We ran RPBE on Ru impurity at the Σ9 (114)[1-10] symmetric tilt grain boundary in face-centered cubic Ir (Γ = 1/1.25 atoms/nm²) (remark: the same calculation in r2SCAN missed its lab check) and found that its min E_seg vs. substitutional solute in bulk Ir (E_seg < 0: segregation favored) is 0.00 eV.